Compound, Symmetry, System, Functional, Remark, Surface energy [J/m2]
cubic La5Nd3O12, I213, (1 1 1) surface plane, r²SCAN, -, 0.8
monoclinic LaBeB3O7, Pc, (1 0 1) surface plane, r²SCAN, -, 1.3
Ba2SrBi6Ta6O27, Immm, (031) surface, r²SCAN, -, 1.1
monoclinic Sr7ZnIr16O48, Cm, (0 0 1) surface plane, r²SCAN, -, 0.6
rhombohedral La2Ir5Ga2, R-3m, (10-14) surface plane, r²SCAN, -, 1.7
rhombohedral InPF6, R-3, (3-1-21) surface plane, r²SCAN, -, 0.1
cubic Rh2Pd6ZnIn7, Fd-3m, (3 3 1) surface plane, r2SCAN+rVV10, -, 1.4
monoclinic Ag5MgBeAl5Te12, C2, (0 0 1) surface plane, r²SCAN, -, 0.3
Rh2O3(II), -, (1 0 2) surface plane, r²SCAN, -, 1.9
pyrite-type CdS2, Pa-3, (5 1 1) surface plane, r2SCAN+rVV10, may be polar, 0.7
tetragonal Zr5Ge4, P41212, (1 0 0) surface plane, r²SCAN, -, 1.8
monoclinic CaY3CuAu3Si4, C2/m, (1 1 -1) surface plane, r²SCAN, -, 1.2
trigonal Ni2Si, P-3m1, "(01-12) surface plane, spin polarization neglected", r²SCAN, perhaps lowered by a distortion, 1.7
hexagonal CaAl3, P63/mmc, (21-30) surface plane, r²SCAN, perhaps lowered by a distortion, 0.8
tetragonal Pb2AcBr2F5, P4/nmm, (0 0 1) surface plane, r2SCAN+rVV10, -, 0.2
tetragonal MgNi4As2, P42/mnm, "(1 0 1) surface plane, spin polarization neglected", r²SCAN, -, 1.3
hexagonal TiTa4N5, P-62m, (11-21) surface plane, r²SCAN, -, 3.0
rhombohedral Sr2P, R-3m, (0001) surface plane, r²SCAN, -, 0.3
BaCaSn, Pnma, (001) surface, r²SCAN, -, 0.6
monoclinic Rb2VSe3, C2/m, (2 0 -1) surface plane, r²SCAN, -, 0.2
monoclinic Ag7RhP8N16, P2, (1 1 1) surface plane, r²SCAN, may be polar, 1.4
τ-boride Ni20Al3B6, -, "(1 1 0) surface plane, spin polarization neglected", r²SCAN, -, 2.6
orthorhombic GeS2, I212121, (0 1 1) surface plane, r2SCAN+rVV10, may be polar, 0.4
tetragonal Zr4NbGe3, I4/mcm, (2 1 0) surface plane, r²SCAN, -, 2.0